MgCdO2 (space group No. 160), +2.4% biaxial strain parallel to (0001) by DFT-r2SCAN => frequency of the lowest Γ-point optical mode (negative values denote imaginary frequencies) 97.56 cm^-1, lattice thermal conductivity at 300 K, averaged over x, y and z 22.26 W/mK, lattice thermal conductivity perpendicular to the c axis at 300 K 25.53 W/mK, isotopically pure lattice thermal conductivity κ_pure at 300 K, averaged over x, y and z 23.80 W/mK
Ga3AlAs3Sb (space group No. 160) by DFT-PBEsol => frequency of the lowest Γ-point optical mode (negative values denote imaginary frequencies) 40.83 cm^-1
Ni2CuAl3 (space group No. 65), external pressure of 20 GPa by EAM (force field) => frequency of the lowest Γ-point optical mode (negative values denote imaginary frequencies) 52.80 cm^-1
V2MoRu (space group No. 123) by DFT-PBEsol => frequency of the lowest Γ-point optical mode (negative values denote imaginary frequencies) 145.8 cm^-1
wurtz-stannite Ag2CdSiS4, +1.2% [010]/[100] shear strain by DFT-HSE06 => frequency of the lowest Γ-point optical mode (negative values denote imaginary frequencies) 35.08 cm^-1
NiCuAs2 (space group No. 164) by PET-OMat-S (machine-learned potential) => frequency of the lowest Γ-point optical mode (negative values denote imaginary frequencies) 99.79 cm^-1
Cd3ZnS3Te (space group No. 6), +0.5% biaxial strain parallel to (010) by DFT-r2SCAN => frequency of the lowest Γ-point optical mode (negative values denote imaginary frequencies) 42.67 cm^-1
CuGa7 (space group No. 225) by HSE12 => frequency of the lowest Γ-point optical mode (negative values denote imaginary frequencies) 11.98 cm^-1